Computed values

monoclinic zirconium(IV) oxide, strontium-for-zirconium substitution, charge -1, spin 1/2, about C1 symmetry, nucleus: Zr with 7 O at 1.98 to 2.34 Å, 2.11 Å from the atom with the most spin by HSE06 (remark: this charge is never the stable one; the isotropic part lacks core polarization) -> axial ⁹¹Zr hyperfine coupling b (A∥ = a + 2b) -1.02 MHz
ordered Hf0.5Zr0.5O2 [Pc], pair made of a strontium-for-hafnium substitution and a strontium-for-hafnium substitution, polar orthorhombic phase, Hf and Zr in alternate (001) planes, charge -1, spin 1/2, about C1 symmetry, nucleus: Zr with 7 O at 2.02 to 2.29 Å, 3.99 Å from the atom with the most spin by r²SCAN on HSE06 geometries (remark: this charge is never the stable one; the isotropic part lacks core polarization; in a test radical the isotropic part was over 25% off the all-electron value) -> axial ⁹¹Zr hyperfine coupling b (A∥ = a + 2b) -6.14 MHz
wurtzite aluminium nitride, pair made of a zirconium-for-aluminum substitution and a hafnium-for-aluminum substitution, charge -1, spin 1/2, about Cs symmetry, nucleus: Zr with 5 N at 2.11 to 2.67 Å, part of the defect and with the most spin by r²SCAN on HSE06 geometries (remark: hardly checked against measurements for such a metal; the orbital term is left out, and may be large; the isotropic part lacks core polarization; in a test radical the isotropic part was over 25% off the all-electron value) -> axial ⁹¹Zr hyperfine coupling b (A∥ = a + 2b) 8.88 MHz
zircon (ZrSiO4), oxygen divacancy, charge -3, spin 1/2, about C1 symmetry, nucleus: Zr with 6 O at 2.13 to 2.72 Å and 1 Zr at 3.09 Å, 3.09 Å from the atom with the most spin by DD-PBE0 on HSE06 geometries (remark: hardly checked against measurements for such a metal; the orbital term is left out, and may be large; the isotropic part lacks core polarization) -> axial ⁹¹Zr hyperfine coupling b (A∥ = a + 2b) -9.55 MHz
ZB gallium monoarsenide, zirconium-for-gallium substitution, charge 0, spin 1/2, about D2 symmetry, nucleus: Zr with 4 As at 2.61 Å, part of the defect and with the most spin by PBEsol on HSE06 geometries (remark: hardly checked against measurements for such a metal; the orbital term is left out, and may be large; the isotropic part lacks core polarization) -> axial ⁹¹Zr hyperfine coupling b (A∥ = a + 2b) 14.2 MHz
monoclinic hafnium(IV) oxide, pair made of a zirconium-for-hafnium substitution and a nitrogen-for-oxygen substitution, charge +2, spin 1/2, on the O site with 3 Hf at a mean 2.08 Å, about C1 symmetry, nucleus: Zr with 6 O at 2.04 to 2.28 Å and 1 N at 2.15 Å, part of the defect, 2.15 Å from the atom with the most spin by r²SCAN on HSE06 geometries (remark: the isotropic part lacks core polarization; in a test radical the isotropic part was over 25% off the all-electron value) -> axial ⁹¹Zr hyperfine coupling b (A∥ = a + 2b) -1.02 MHz
α-aluminum(III) oxide [R-3c], pair made of a zirconium-for-aluminum substitution and a chlorine-for-oxygen substitution, charge +1, spin 1/2, about C1 symmetry, nucleus: Zr with 5 O at 2.01 to 2.27 Å and 1 Cl at 2.39 Å, part of the defect and with the most spin by DD-PBE0 on HSE06 geometries (remark: hardly checked against measurements for such a metal; the orbital term is left out, and may be large; the isotropic part lacks core polarization) -> axial ⁹¹Zr hyperfine coupling b (A∥ = a + 2b) 24.4 MHz
hexagonal La2O3 [P-3m1], Zr on La's site next to a vacancy of O, charge -2, spin 3/2, on the O site with 4 La at a mean 2.39 Å, about C3v symmetry, nucleus: Zr with 3 O at 2.06 Å, part of the defect, 3.42 Å from the atom with the most spin by r²SCAN on HSE06 geometries (remark: hardly checked against measurements for such a metal; the isotropic part lacks core polarization; in a test radical the isotropic part was over 25% off the all-electron value) -> axial ⁹¹Zr hyperfine coupling b (A∥ = a + 2b) -2.16 MHz